Calculated properties

Calculations on a shorted capacitor of polar (Pca21) Hf0.5Zr0.5O2 (001) between Mo(110) electrodes (8 cation planes thick, ordered alloy, bcc Mo strained to fit the film, abrupt single-domain model, polarization counted from cubic fluorite, with Ti in place of all the outermost cations at its top interface, polarized away from the top interface, at the interface that the polarization points toward) with r2SCAN+rVV10 (remark: not checked against measurements) yield an interfacial Zr–Mo contact density (Zr in the film, Mo in the electrode) of 13.9 per nm², a shortest Zr(film)–Mo(electrode) distance of 2.80 Å and an interatomic distance averaged over Zr(film)···Mo(electrode) contacts of 3.18 Å.